compound & space group & functional & result \\
\hline
PtCu₃Zn₄ & Pmma & DFT (r2SCAN) & g(E_F) 0.28 per eV per atom \\
Tl₃GeTe₃ & P1̄ & r2SCAN+SOC & spin-orbit-induced spin splitting in the valence band 0.00 meV; spin-splitting parameter α of the valence band 0.00 eV Å; spin splitting of the conduction band 0.00 meV; linear spin-splitting coefficient of the conduction band 0.00 eV Å \\
WNi₂RhPt & P2₁/m & DFT (r2SCAN) & g(E_F) 0.71 per eV per atom \\
Mg14HfSb & Amm2 & DFT (r2SCAN) & DOS(E_F) (with SOC) 0.47 per eV per atom \\
C₁₆H₁₂Ag₂N₈ & P1̄ & r2SCAN+rVV10 & ⟨q_Bader⟩(Ag) 0.71 e; ⟨q_Bader⟩(C) 0.53 e; ⟨q_Bader⟩(N) -1.32 e; ⟨q_Bader⟩(H) 0.05 e \\
LaAl3AmO7 & P21 & DFT (r2SCAN) & first-neighbor distance r(Al–O) 1.74 Å; first-neighbor distance r(La–O) 2.44 Å; first-neighbor distance r(Am–O) 2.50 Å \\
AgCuGaF₆ & C2/c & DFT (r2SCAN) & first-neighbor distance r(Ga–F) 1.85 Å; first-neighbor distance r(Cu–F) 1.93 Å; first-neighbor distance r(Ag–F) 2.37 Å \\
LiTlPbO₄ & Imma & DFT (r2SCAN) & 6p orbital population per Pb atom (occupied states) 0.9; normalized first moment of the occupied Pb 6p projected density of states about the VBM -3.08 eV; 2p orbital population per O atom (occupied states) 4.9; normalized first moment of the occupied O 2p projected density of states about the VBM -1.85 eV \\
MgHfRhPt & F4̄3m & DFT (r2SCAN) & 5d orbital population per Hf atom (occupied states) 3.0; DOS-weighted average of E − E_F over occupied Hf 5d states -3.40 eV; 4d orbital population per Rh atom (occupied states) 8.5; DOS-weighted average of E − E_F over occupied Rh 4d states -2.79 eV; 5d orbital population per Pt atom (occupied states) 9.0; DOS-weighted average of E − E_F over occupied Pt 5d states -4.26 eV \\
K2B2Se7 & C2/c & r2SCAN+rVV10 & formation enthalpy -0.6 eV atom⁻¹ \\
Ba2AsP & Cm & r2SCAN+rVV10 & 5p orbital population per Ba atom (occupied states) 6.0; normalized first moment of the occupied Ba 5p projected density of states about the VBM -13.98 eV; 4s orbital population per As atom (occupied states) 1.7; normalized first moment of the occupied As 4s projected density of states about the VBM -10.43 eV; 4p orbital population per As atom (occupied states) 4.5; normalized first moment of the occupied As 4p projected density of states about the VBM -2.49 eV \\
CsPa₂O₆ & Fd3̄m & hybrid DFT (HSE06) & theoretical bandgap E_g for a single spin orientation 5.24 eV \\